With ωB97M-V//r2SCAN+rVV10, we obtain for atomic O adsorbed on aminated monoclinic HfO2(001), with 3.8 bridging NH2 and 3.8 bridging OH per nm² (coverage 0.95 per nm², reacted: NOH2 (with NH2 from the surface, on Hf)) (remark: not checked against measurements; the surface is metastable, as it has a lower form; other products may be lower) an energy of reactive adsorption from the gas phase, negative for exothermic adsorption of -3.37 eV.
Calculations on the gas-phase dissociative electron attachment e⁻ + PMe2(NEt2) → PMe(NEt2)⁻ + CH3 with r2SCAN-D4//ωB97X-D3(BJ) (remark: not checked against measurements) yield an E$_{th}$ (thermochemical, 0 K) of 2.20 eV.
With HSE, we obtain for interstitial Ru in α-Al2O3 (space group R-3c) (in its lowest form at each charge) (remark: the supercell may bias an open shell's anisotropy; not checked against measurements) a slope of defect formation energy vs. (001) biaxial tensile strain, charge state +1, Fermi level at VBM of -261 meV/%, a dE_f/dε for uniaxial stress ∥ [100] (ε > 0 in tension, q = +1, E$_F$ = E$_{VBM}$, min. over orientations) of -113 meV/% and a maximum strain derivative of the defect formation energy over orientations, uniaxial tension along [100], charge state +1, Fermi level at the VBM of -75 meV/%.
With scalar-relativistic r2SCAN, we obtain for an isolated pair of neutral Ne and Si atoms (lowest electronic state found, spin-unrestricted) a 2M_S at R = 0.35 Å of 0.00, a 2M_S at R = 0.4 Å of 0.00, a 2M_S at R = 0.45 Å of 0.00, a 2M_S at R = 0.5 Å of 0.00, a 2M_S at R = 0.6 Å of 2 and a 2M_S at R = 0.7 Å of 2.
With r2SCAN+rVV10, we obtain for the band of the O-H stretch of hydrogen-bonded OH2 bonded to Ga (the highest in wavenumber of 5 such; one mode per cell) on OH/H$_2$O-terminated GaN(0001) (3:1 ratio, all surface Ga atoms capped) (1.0 nm² cell) (remark: the slab has an unscreened polarization field) an average length of the stretching bonds of 0.992 angstrom, a bond-parallel Cartesian force constant k$_∥$ between the two bonded atoms of 37.4 eV/Å² and a hydrogen-bonded H···O separation of 1.86 angstrom.
Calculations on an O atom (bonded to 1 Ga and 3 Zn; 2.94 Å from the defect) at interstitial H (charge -1; as a hydroxyl; nearest metals Ga at 2.4 Å, Zn at 2.5 Å, Zn at 2.5 Å, Zn at 2.9 Å and Ga at 3.1 Å) in amorphous InGaZnO4 of low density (5.53 g/cm³) with HSE06 on r2SCAN geometries (remark: such values missed their lab check; a learned potential made the glass; it may ionize in a larger cell; metals trap two of the electrons, and in HSE06 such forms are almost never as stable as charge +1; includes a lasting rearrangement of the glass; the sign means little, as η is near 1) yield an oxygen-17 quadrupolar coupling C_Q of -3.09 MHz.
Calculations on the (21$\bar{3}$2) boundary between twin-related grains of close-packed hexagonal Ti with PBEsol + Landauer transport (remark: the same calculation in r2SCAN missed its lab check; its magnetic state is unsure) yield a spin-resolved specific resistance (spin up) of 4.83 fΩ m² and a spin-down areal resistance of 4.83 fΩ m².
Calculations on the reaction N-H* + MoO2Cl2 → N-MoO2Cl* + HCl at a full inhibitor layer of 2,2,6,6-tetramethyl-3,5-heptanedione (enol) (bound by Hthd + NH2* → C11H19O2* + NH3; 1.7 per nm²), less one molecule per cell, on amorphous Si3N4 with 4.3 NH2 and 4.3 NH per nm² (1.16 nm² cell) with r2SCAN+rVV10 (remark: one patch of a glass that a learned potential made; the reference layer relaxed to a lower form; the slab has a lower form) yield a d(Mo–N) of the reacting pair at the TS of 2.01 angstrom, a d(N–H) of the reacting pair at the TS of 1.36 angstrom, a d(Mo–Cl) of the reacting pair at the TS of 3.58 angstrom and a d(H–Cl) of the reacting pair at the TS of 1.50 angstrom.
With rev-vdW-DF2, we obtain for the bond scission of adsorbed CH$_3$NC(CH$_3$)NC that gives CH$_2$NC(CH$_3$)NC* and H* on ruthenium (0001) (remark: not checked against measurements) a reaction energy for separately adsorbed reactants and products of -0.36 eV.
With GGA-PBEsol, we obtain for polar Pca2₁ Hf$_{0.5}$Zr$_{0.5}$O$_2$ containing Ca on 3.12% of cation sites together with compensating O-site vacancies on 1.56% of O sites ((001) film at -2% biaxial strain, one quasi-random Zr16Hf15CaO63 cell) (remark: not checked against measurements) a lattice parameter a of 5.140 angstrom, a b-axis lattice parameter of 4.938 angstrom and a c-axis lattice parameter of 5.148 angstrom.
Calculations on the reaction GaCl3(g) + H* → GaCl2* + HCl(g) (exchange with a surface group; the two bonds swap partners) at a surface Ge atom next to Ge on H-covered Si(001)-2×1 (2.36 nm² cell) with r2SCAN+rVV10 (remark: not checked against measurements) yield an adsorption energy prior to reaction, negative for binding of -0.72 eV, a reaction energy after desorption of the gaseous product, relative to the separated reactants of 0.04 eV, a reaction energy excluding product desorption (separated reactants to adsorbed products) of -0.35 eV and an energy required to desorb the gaseous product of 0.39 eV.
With rev-vdW-DF2, we obtain for butanal adsorbed on bare β-Mo2N(001) (coverage 0.69 per nm², intact) (remark: the surface is metastable, as it has a lower form) a d$_{min}$(C_ads-Mo_surf) of 2.23 angstrom.
Calculations on the gas-phase dissociation RhCl(CO)3⁺ → RhCl(CO)2 + CO⁺ with ωB97M-V//ωB97X-D3(BJ) (remark: not checked against measurements) yield a dissociation energy at 0 K of 6.57 eV.
Calculations on SiClCH3 adsorbed on Cu(111) with rev-vdW-DF2 yield a q$_{ads}$ (Bader) of 0.15 e, a Δφ on adsorption at 0.9 nm² per adsorbate of -0.26 eV and a largest harmonic frequency of the adsorbed species of 3020 cm⁻¹.
Calculations on a single W adatom on W(110) with Sb in a quarter of its top layer with r2SCAN+rVV10 (remark: not checked against measurements; the adatom is metastable, as it's lower once it enters or rearranges the surface; it may sink or react before it hops; the adatom is partly embedded, or the surface buckles under it; the added element's arrangement is assumed) yield a ΔE$_{hop}$, easy direction of 1.269 eV and an E$_a$ (exchange mechanism, adatom with surface atom) of 0.190 eV.
With r2SCAN-D4//ωB97X-D3(BJ), we obtain for the gas-phase dissociation Si(NMe2)2(NEtMe) → Si(NMe2)(NEtMe) + NMe2 (remark: not checked against measurements) a D_0 of 2.01 eV.
With PBE0-D3(BJ)//ωB97X-D3(BJ), we obtain for gas-phase negative ion formation via e⁻ + SiHFBr$_2$ → SiHBr$_2$⁻ + F (remark: not checked against measurements) an E$_{th}$ (thermochemical, 0 K) of 3.79 eV.
With scalar-relativistic r2SCAN, we obtain for the isolated neutral S–Cs diatomic system (lowest electronic state found, spin-unrestricted) a ⟨S**2⟩ at r = 1.2 Å of 0.75, a ⟨S**2⟩ at r = 1.3 Å of 0.75, a ⟨S**2⟩ at r = 1.4 Å of 0.75, a ⟨S**2⟩ at r = 1.5 Å of 0.75, a ⟨S**2⟩ at r = 1.6 Å of 0.75 and a ⟨S**2⟩ at r = 1.8 Å of 0.75.
Calculations on Ti single atom + V_S(top) in free-standing 1T-PtS$_2$ monolayer with HSE06+rVV10 on r2SCAN+rVV10 geometries (remark: the same calculation in r2SCAN+rVV10 missed its lab check; a lower state that displaces an atom of the sheet isn't counted) yield an E$_b$ at the lowest-energy site, relative to the free atom (positive = bound) of 5.73 eV.
Calculations on one Pb atom on free-standing pristine monolayer 1T-HfS2 (where it lands) with r2SCAN+rVV10 (remark: the spin state depends on the k-mesh) yield an atomic moment of lead by Hirshfeld analysis of 0.06 μB and a N↑ − N↓ of 2 μB.
Calculations on the product complex for the gas-phase ligand-exchange reaction TiF$_4$ + Zn(C$_2$H$_5$)$_2$ → Ti(C$_2$H$_5$)F$_3$ + Zn(C$_2$H$_5$)F (singlet) with PW6B95-D3(BJ)//ωB97X-D3(BJ) (remark: not checked against measurements) yield an enthalpy relative to the separated reactants at 298 K of -37.2 kJ/mol.
Calculations on rock-salt MgO ((111) film clamped to the lattice of NbN, space group R-3m, pseudocubic axes a ≤ b ≤ c, single domain at 0 K and fixed strain) with GGA-PBEsol (remark: not checked against measurements; r2SCAN+rVV10 misses the rise in permittivity seen in real (Be,Mg)O films) yield an average total (electronic + ionic) dielectric constant of 12.8, a static relative permittivity along the film normal of 12.5, a static dielectric constant ε$_0$ in the a direction of 12.8, a static ε$_r$ along b of 12.8 and a total (ionic + electronic) dielectric constant in the c direction of 12.8.
Calculations on trigonal K$_2$Hg$_7$ (space group No. 164) (r2SCAN structure) with r²SCAN yield a ballistic conductance per unit area across the (0001) plane of 0.285 ×10¹⁵ S/m², a ballistic conductance per unit area across the (10$\bar{1}$0) plane of 0.300 ×10¹⁵ S/m², a ballistic conductance per unit area across the (11$\bar{2}$0) plane of 0.307 ×10¹⁵ S/m² and a ballistic conductance per unit area across the (10$\bar{1}$1) plane of 0.313 ×10¹⁵ S/m².
Calculations on AlH$_2$I on the (110) surface of molybdenum with rev-vdW-DF2 (remark: a bond is so stretched that an adsorbate may be little more than its pieces) yield a ΔZPVE on adsorption of 0.03 eV, a q$_{ads}$ (Bader) of -0.35 e, a Δφ on adsorption at 1.12 nm² per adsorbate of -0.13 eV and a largest harmonic frequency of the adsorbed species of 1862 cm⁻¹.